## monoclinic GaCl₂Br (C2/m), at 4.5 GPa
r2SCAN+D3(BJ) results
atomic volume: 24.4 Å3/atom

## tetragonal lanthanum vanadate (I4₁/amd), +3% strain along [001], no Poisson relaxation
PET-OMAD-S+D3(BJ) (machine-learned potential) results
energy difference ΔE with respect to the unstrained lattice: 9.420 meV/atom
σ (uniaxial, tension positive): 6.215 GPa

## trigonal SrMgCu₂Si₂ (P3̄m1)
DFT-PBEsol results
atomic volume: 17.8 Å3/atom

## tetragonal ZrCrAu₈ (P4/m), cell parameters taken from ZrTiAu₈
DFT-PBEsol results
remark: doubtful
spin polarisation of the electronic states near the Fermi level: 42.61 %

## orthorhombic copper germanium sulfide (Cu₂GeS₃) (Imm2), +2.4% uniaxial deformation along [001]
DFT-HSE06 results
atomic volume: 18.8 Å3/atom

## Ba2Cu2Cd2S5 (C2/m)
DFT-r2SCAN results
a: 14.72 Å
b: 4.102 Å
cell parameter along the c axis: 9.206 Å
D_calc: 5.131 g/cm3
average nearest-neighbour interatomic distance: 2.525 Å
β (conventional cell): 113.6 °

## tetragonal RbKMg₂P₂ (P4mm)
PBEsol+D3(BJ) results
formation energy per atom: -0.70 eV/atom

## tetragonal Mg₂Zn₃Te₅ (I4̄m2), -0.75% uniaxial deformation along [110]
DFT-PBEsol results
energy difference ΔE with respect to the unstrained lattice: 0.158 meV/atom
σ (uniaxial, tension positive): -0.223 GPa

## tetragonal CaZnGa₂Al (I4̄m2), under biaxial strain of +3% in the (001) plane, other dimensions fixed
BEEF-vdW results
density of states N(E) averaged over approximately E_F ± 0.2 eV: 0.260 states/eV per atom
energy difference ΔE with respect to the unstrained lattice: 12.09 meV/atom
⟨σ_∥⟩ (tension positive): 3.241 GPa

## tetragonal CuZn₂AlS₄ (I4̄2m)
optB88-vdW results
atomic volume: 19.5 Å3/atom

## SnBeSe2 (P63mc)
r2SCAN+rVV10 results
D_calc: 5.052 g/cm3
average nearest-neighbour interatomic distance: 2.399 Å
a: 3.745 Å
cell parameter along the c axis: 15.46 Å
average distance from the Be site to its 4 nearest neighbors: 2.280 Å

## tetragonal AlCuN (P4/nmm), at 12 GPa
DFT-PBEsol results
lowest zone-centre optic mode frequency (negative when imaginary): 111.4 cm⁻¹

## MgCd2S2Se (I-4m2), +2.4% biaxial strain in the (001) plane
r2SCAN0 results
calculated energy band gap: 3.36 eV

## ZnRuGa (Pmmm), on the lattice of MgRuGa
DFT-r2SCAN results
electron-phonon resistivity at 300 K: 12.7 uOhm cm

## rhombohedral Ni₄Ag (R3̄m)
DFT-r2SCAN results
bulk modulus: 179 GPa

## trigonal SrScAu₂Ga₂ (P3̄m1), cell parameters taken from SrYAu₂Ga₂
MACE-MPA-0 (machine-learned potential) results
lowest zone-centre optic mode frequency (negative when imaginary): 48.23 cm⁻¹

## rhombohedral Cu₂SnCl₆ (R3), (0001) in-plane biaxial strain of +3%
rVV10 results
lowest zone-centre optic mode frequency (negative when imaginary): 61.26 cm⁻¹

## tetragonal Ba₅Se₄Te (I4/m)
DFT-r2SCAN results
lowest zone-centre optic mode frequency (negative when imaginary): 55.20 cm⁻¹
κ_l,avg (300 K): 4.005 W/m·K
κ_L (⊥ c, 300 K): 3.981 W/m·K
lattice thermal conductivity parallel to c (300 K): 4.053 W/m·K
orientation-averaged phonon thermal conductivity at 300 K for isotopically pure material: 4.056 W/m·K

## trigonal CaMg₂Al₆C₆ (P3̄1m)
WC results
remark: doubtful: it includes the strain energy of another functional's geometry
formation energy per atom: -0.16 eV/atom

## tetragonal Ti₆AlSn (P4/mmm)
DFT-HSE06 results
remark: doubtful: it includes the strain energy of another functional's geometry
formation energy per atom: -0.26 eV/atom

## orthorhombic BaPtInSn₂ (Imm2), (001) in-plane biaxial strain of +1.6%
DFT-r2SCAN results
atomic volume: 27.5 Å3/atom

## tetragonal BeAg₂Br₄ (I4̄2m)
DFT-PBEsol results
directionally averaged hole effective mass (harmonic mean): 0.844 m0
G_Hill: 4.89 GPa
Young's modulus (Voigt–Reuss–Hill average): 13.42 GPa
C11: 20.83 GPa
C12: 12.73 GPa

## orthorhombic HfTi₂C (Cmmm)
DFT-PBEsol results
density of states N(E) averaged over approximately E_F ± 0.2 eV: 0.795 states/eV per atom
mean carrier speed at the Fermi energy: 2.843 10⁵ m/s
G_Hill: 72.40 GPa
Young's modulus (Voigt–Reuss–Hill average): 184.7 GPa
Drude plasma energy ħω_p averaged over directions: 3.849 eV
⟨ρλ⟩ (orientational average): 11.68 10⁻¹⁶ Ω m²

## rhombohedral Mg₃In₂O₆ (R3m)
AK13 results
calculated E_g (direct): 2.817 eV

## Cu4ZrS4 (I-42m)
DFT (LDA) results
atomic volume: 17.4 Å3/atom

## K2NiF4-type Ca2SiO4 (I4/mmm), +3% biaxial strain in the (100) plane
DFT-PBEsol results
calculated energy band gap: 4.19 eV

## TaPtTl (F-43m)
PET-OMat-S (machine-learned potential) results
bulk modulus: 146 GPa

## monoclinic Lu₂BiAsO₈ (C2), (001) in-plane biaxial strain of +1.2%
DFT-r2SCAN results
remark: doubtful: the cells may differ in a second way, such as a distortion that only some of them made, so their differences needn't come from the stated change
cell parameter along the c axis: 5.186 Å
D_calc: 8.664 g/cm3
average nearest-neighbour interatomic distance: 1.925 Å
distance from arsenic to the closest atom in its first coordination shell: 1.705 Å
longest As–X distance (X = first-shell neighbor): 1.722 Å
out-of-plane strain normal to (001): -1.444 %

## BaPbZnO2Br2 (Cm)
revM06 results
calculated E_g (direct): 5.645 eV

## Lu2Ge2O7 (C2/m)
SevenNet-l3i5 (machine-learned potential) results
lowest zone-centre optic mode frequency (negative when imaginary): -36.00 cm⁻¹

## ZrTa2C (Cmmm)
DFT-PBEsol results
density of states N(E) averaged over approximately E_F ± 0.2 eV: 0.491 states/eV per atom
mean carrier speed at the Fermi energy: 3.689 10⁵ m/s

## monoclinic Cd₃ZnS₃Te (Pm), (010) in-plane biaxial strain of +1%
MACE-MPA-0+D3(BJ) (machine-learned potential) results
remark: without LO-TO splitting
top zone-centre optical mode: 280 cm⁻¹